Simulation summary

monoclinic chromium diphosphide(100) slab [C2/m, No. 12], thickness t = 17.6 Å
functional: HSE03
remark: doubtful: it includes the strain energy of another functional's geometry
surface energy σ: 1.7 J m⁻²

hexagonal Ta2Ni3Ge(10-10) slab [P63/mmc, No. 194], thickness t = 12.6 Å
functional: SevenNet-l3i5 (machine-learned potential)
surface energy σ: 2.0 J m⁻²

monoclinic Sb4Se3Te3 [Cm, No. 8], ultrathin sheet, 1-layer-thick film
functional: r2SCAN+D3(BJ)
remark: doubtful
ionisation energy: 5.3 eV

Zn2SSe [P1], neutral Zn-on-Se antisite (site 2 of 3), 36-atom cell, from the pure elements
functional: r2SCAN+D4
remark: doubtful: it includes the strain energy of another functional's geometry
E_form: 4.9 eV

CrFe4Rh [F-43m], Au substituting for Rh, 1 in 4
functional: vdW-DF-C09
remark: doubtful
density of states within about 0.4 eV of the Fermi energy: 0.909 states/eV per atom
spin polarization near the Fermi level: -1.03 %
net spin magnetic moment per cell: 22.29 μB
largest single-site spin moment (m_max): 2.082 μB

orthorhombic Zr3TiO8(100) slab [Cmmm, No. 65], thickness t = 10.1 Å
functional: HSE06 hybrid DFT
ionisation energy: 8.1 eV

rhombohedral AgF2H(11-20) slab [R-3m, No. 166], thickness t = 7.4 Å
functional: HSE06@PBE
calculated minimum direct band gap: 3.967 eV

SrPtO3 [R-3], (11-20) surface, 8.3 Å film
functional: HSE06 hybrid DFT
calculated minimum direct band gap: 2.304 eV